Crystal  Functional  Remark  Activation energy from the adsorbed reactant [eV]
dissociation of adsorbed CH3NH into adsorbed CH2NH and H on Rh(111)  optB88-vdW//rev-vdW-DF2  the same calculation in rev-vdW-DF2 missed its lab check  0.68